## aluminum nitride, Hf atom occupying an Al lattice site neighboring interstitial N, charge +1, spin 1/2, about C1 symmetry, nucleus: Hf with 6 N at 2.02 to 2.68 Å, part of the defect, 2.05 Å from the atom with the most spin
PBEsol on HSE06 geometries results
atomic spin population (Voronoi partitioning): -0.005 electrons

## the aqueous cleavage of the Si-O bond of SiF-O at a corner of the prism Si6O9, on the edge between its two triangles, whose other corners bear H (a cluster model of SiO2) by HF with H3O⁺, 3 further explicit waters, etchant at 1 mol/L, its parts already together, associative path
ωB97M-V/C-PCM//B3LYP-D4 results
remark: this method missed its lab check; the change with temperature is unreliable
log10(k_Eyring/s⁻¹) per bond at 80 °C with 1 mol/L pre-associated etchant: 0.5

## β-phase ZrF4(100), ligand transfer F* + Al(CH3)3 → CH3* + AlF(CH3)2, which hands CH3 to a top Zr atom (originally bonded to 6 F; already with 1 CH3 in place of as many F), 1.54 nm² surface cell
HSE06-D3(BJ)//r²SCAN+rVV10 results
remark: r2SCAN+rVV10 missed its lab check on barriers; a lower path may exist; a more strongly bound state lies off this path; the product has a lower form
overall activation energy with desorption included, taken as the largest climb from any state to a later one: 1.91 eV

## bare Ag(111), ordered monolayer of the carboxylic acid C7H5F9O2 (R-COOH → RCOO* + ½ H2, R = 1H,1H,2H,2H-perfluorohexyl), 3.47 molecules per nm², 1 per cell
rev-vdW-DF2 results
remark: this kind of calculation missed its lab check; such tilts were far too large
chain tilt θ_t away from the perpendicular to the surface: 40 °

## H-saturated diamond(111) with a single H bonded to each surface C atom, ordered monolayer of the alkyne C14H26 (C-H* + R-C≡CH → C-CH=CHR*, R = dodecyl), 2-molecule cell, 5.21 molecules/nm²
r²SCAN+rVV10 on rev-vdW-DF2 geometries results
remark: not checked against measurements
grafting energy per molecule from the vapour onto the ungrafted surface (favourable when negative): -2.25 eV

## fluorinated monoclinic HfO2(-111), with 18.3 F per nm², C atom (bonded to 3 H and C; C-C 1.52 Å) of intact adsorbed AlEt3, coverage 0.76 per nm²
r²SCAN+rVV10 results
remark: the surface is metastable, as it has a lower form; partly dissociated, with a bond stretched by over 18%; a bond of the surface opens
bonded C–H distance: 1.09 Å
Δz above the uppermost heavy atom of the adsorbate-free surface: 1.0 Å

## the aqueous conversion of [Ta(C2H4O2)(OH)4]⁻ (distorted octahedral, singlet, ligand bound by 2 alcohol O) to [TaO(C2H5O2)(OH)3(H2O)]⁻ (octahedral, singlet, ligand bound by 1 alcohol O, protonated at alcohol O), balanced by liquid water; ligand, in any protonation state: ethylene glycol
r²SCAN-D4/SMD//B3LYP-D4 with no outer waters results
remark: not checked against measurements
standard Gibbs free energy change at 25 °C: 22.0 kJ/mol

## Si3N4/Al0.25Ga0.75N structure with polar interfaces, N atom (bonded to 2 Si at 1.72 to 1.77 Å and 1 Ga at 1.96 Å; 0.0 Å from the defect's centre; 1.3 Å into the amorphous Si3N4 from the interface at the metal face (0001) of Al0.25Ga0.75N) at an N dangling bond (backed by two Si and one Ga) (charge -1; 1.3 Å into the amorphous Si3N4 from the interface at the metal face (0001) of Al0.25Ga0.75N) in a stack
PBEsol ΔSCF on HSE06 geometries results
remark: atoms' shifts narrowly missed their lab check; one small model of the interface; includes this model's interface dipole
E_B(N 1s) − ⟨E_B⟩(N 1s inside defect-free Al0.25Ga0.75N): -0.68 eV
initial-state N 1s CLS vs. the mean line of the defect-free Al0.25Ga0.75N interior: -0.97 eV
final-state contribution to the N 1s binding-energy shift relative to the mean line inside defect-free Al0.25Ga0.75N: 0.29 eV

## sapphire (aluminum oxide), Ge atom occupying an Al lattice site neighboring an Y atom occupying an Al lattice site, charge +1, atom: O with 2 Al at 1.86 to 1.91 Å, 1 Ge at 1.94 Å and 1 Y at 2.35 Å, 1.9 Å from the defect
HSE06 ΔSCF on r²SCAN geometries results
remark: such values missed their lab check
O 1s binding energy shift with respect to the pristine bulk: 0.40 eV

## (0001)-oriented cobalt with a clean surface, etch step SF6(g) → F (on 3 Co) + SF5 (on 2 Co), where the SF5 is held only through its F, with no bond from its S to the surface (SF6 breaking its S-F bond), 0.84 nm² surface cell
r²SCAN+rVV10 results
transition-state Bader charge of the reacting Co atom: 0.10 e
transition-state Bader charge of the reacting S atom: 3.36 e
transition-state Bader charge of the reacting F atom: -0.61 e

## 2H-MoS2 [P63/mmc], Ta on Mo's site next to interstitial H, 2H polytype, at the measured lattice, charge 0, C2v symmetry, local vibrational mode: the 3rd highest of 4
PBEsol results
harmonic frequency: 611 cm^-1

## stack of α-In2Se3-type Ga2Se3 (fourfold side down), α-In2Se3-type Ga2Se3 (fourfold side up) and α-In2Se3-type Ga2Se3 (fourfold side down) (bottom to top) in AbBcA BcAaB AbBcA stacking, stacking listed bottom to top, anions in uppercase
rev-vdW-DF2 results
remark: not checked against measurements; sensitive to the choice of valence shells
per-interface interlayer cohesive energy: 16.88 meV/Å²

## hydroxyl-covered anatase TiO2(001) with a terminal OH density of 4.7 × 10¹⁴ cm⁻², O atom (in C2H3O2; bonded to C, and to Ti of the surface) of the adsorbed product of the step OH* + AcOH → OAc* + H2O, surface coverage 0.78 nm⁻²
HSE06 ΔSCF on r²SCAN+rVV10 geometries results
remark: not checked against measurements; the real surface's full reconstruction is left out; the product may have lower forms
O 1s core-electron binding energy shift (ΔCEBE) relative to O bound to C in an isolated AcOH molecule: -0.77 eV

## α-quartz SiO2 [P3221], Os on Si's site, charge +2, spin 1, about C2 symmetry, nucleus: Si with 4 O at 1.58 to 1.72 Å, 3.27 Å from the atom with the most spin, mean of 2 alike
HSE06 results
remark: the ground state is unsure; the isotropic part lacks core polarization
isotropic hyperfine interaction with the ²⁹Si nucleus: -3.91 MHz
²⁹Si anisotropic hyperfine parameter b (with A∥ = a + 2b): -0.93 MHz

## aqueous Sc-O scission with HF2⁻ as the etching species (Sc(OH)2(H2O)-OSc(OH)2(H2O) cluster for Sc2O3), 3 extra explicit H2O, [etchant] = 1 M, incoming ligand coordinates to the metal first
ωB97M-V/SMD//B3LYP-D4 results
remark: this method missed its lab check; includes the metal's uptake of water; the metal may hold too few waters; forms with a further bridge, which can be much lower, were left out
relative electronic energy of the pre-reactive complex (separated reactants set to zero): -171.7 kJ/mol
electronic energy of TS1 (Sc–F bond formation) relative to the isolated reactants: -154.2 kJ/mol
second-transition-state electronic energy ΔE measured from the isolated reactants (Sc–F bond making): -191.5 kJ/mol
relative electronic energy of TS3 (Sc-O scission, separated reactants set to zero): -190.6 kJ/mol

## bare TiN(100), one impact of a neutral 50 eV Ar atom, incident at 75° from the normal, on a line that passes 1.63 Å from N at the top and 1.45 Å from Ti 0.2 Å below the top, slab at 0 K, depths below the host's highest atom, negative above it
r²SCAN molecular dynamics results
remark: one trajectory, not a mean
slab KE at t = 0.8 fs: 0.00 eV
slab KE at t = 5 fs: 0.00 eV
slab KE at t = 9.2 fs: 0.00 eV
slab KE at t = 13.4 fs: 0.00 eV
slab KE at t = 17.6 fs: 0.00 eV
slab KE at t = 21.8 fs: 0.00 eV

## diffusion of subsurface H toward the Al/Rh-terminated RhAl(110) surface, 10.6 H/nm² adlayer (8/cell), weakest-bound atom, 2.15–4.3 Å deep → subsurface ≤ 2.15 Å deep, most stable site of each range, rest on the surface
r²SCAN+rVV10 on rescaled rev-vdW-DF2 geometries results
remark: not checked against measurements; not the effective barrier, as the route passes a lower minimum that would trap the atom
saddle-point energy relative to the initial site, ZPE not included: 0.18 eV

## amorphous Si3N4 terminated with 4.3 F and 4.3 NH per nm², O atom (bonded to H and C, and to Si of the surface; donating an H bond to N) of intact adsorbed EtOH, surface coverage 0.86 nm⁻²
r²SCAN+rVV10 results
remark: one small patch, and a learned potential made the glass; the surface is metastable, as it has a lower form
bonded O–H distance: 0.99 Å
bonded O–C distance: 1.46 Å
adsorbate–surface O–Si bond length: 1.99 Å
H-bond distance between its own H and the accepting N atom: 1.84 Å
Δz above the uppermost heavy atom of the adsorbate-free surface: 0.0 Å

## orthorhombic titanium monosilicide [#62], Zr atom occupying a Si lattice site
r²SCAN results
q_Bader(Zr): 0.48 e
Zr site moment, m(Zr): 0.18 μB
relaxation volume ΔV_rel: 12.3 Å³
minimum Zr-Ti distance: 2.56 Å
minimum Zr-Si distance: 2.65 Å

## cubic zinc sulphide, P atom occupying a S lattice site, charge +3, C1 symmetry, local vibrational mode: the 2nd highest of 4 found about its light atoms, mainly a stretch of S-P
PBEsol at r²SCAN's lattice results
remark: the defect has a further local mode, which wasn't calculated; the cell may be too small
harmonic vibrational frequency (64-site supercell, single k-point): 404 cm^-1

## orthorhombic ordered Mg0.5Zn0.5O [#26], interstitial Ag, alloy with an ordered atomic arrangement
r²SCAN results
remark: a lower state may be missing; the spin is unsure
number of unpaired electrons in the +2 charge state: 1
number of unpaired electrons in the +1 charge state: 0.0
m_loc(Ag), q = +2, PAW-sphere projection: 0.34 μB

## cubic ruthenium aluminide [#221], V solute, Δμ_i ≤ 0 and vacancy E_f ≥ 0 as the only bounds on the rich limits, no limits from other compounds
PBEsol on r²SCAN geometries results
remark: the same calculation in r2SCAN missed its lab check; this route is in doubt
equilibrium activation energy Q for diffusion via Ru vacancies in the Ru-rich limit, measured from its lowest-energy site: 5.46 eV
equilibrium E_a for Al-vacancy-assisted diffusion from the ground-state site, Ru-rich: 6.15 eV
equilibrium E_a for Ru-vacancy-assisted diffusion from the ground-state site, Al-rich: 2.17 eV
equilibrium activation energy Q for diffusion via Al vacancies in the Al-rich limit, measured from its lowest-energy site: 7.87 eV

## reaction 3 MoO2Br2(g) + 8 HCOOH(g) → Mo(s) + 2 MoOBr3(g) + 8 CO2(g) + 4 H2(g) + 4 H2O(g)
RPBE//rev-vdW-DF2 results
remark: this method missed its lab check, putting depositions too far uphill
reaction energy from total electronic energies: -0.14 eV
thermodynamic driving force as ΔG of reaction at 200 °C, each gas at 1 bar: -5.01 eV
thermodynamic driving force as ΔG of reaction at 300 °C, each gas at 1 bar: -5.86 eV
thermodynamic driving force as ΔG of reaction at 400 °C, each gas at 1 bar: -6.72 eV

## the gas-phase addition MoOCl4 + H2S → Mo(OH)(SH)Cl4
transition-state theory with Eckart tunneling on ωB97M-V//ωB97X-D3(BJ) results
remark: not checked against measurements; may be far slower at low pressure
base-10 logarithm of the limiting high-pressure rate constant k_∞ in cm³ molecule⁻¹ s⁻¹ at 100 °C: -33.2
base-10 logarithm of the limiting high-pressure rate constant k_∞ in cm³ molecule⁻¹ s⁻¹ at 200 °C: -29.1
base-10 logarithm of the limiting high-pressure rate constant k_∞ in cm³ molecule⁻¹ s⁻¹ at 300 °C: -26.4
base-10 logarithm of the limiting high-pressure rate constant k_∞ in cm³ molecule⁻¹ s⁻¹ at 400 °C: -24.4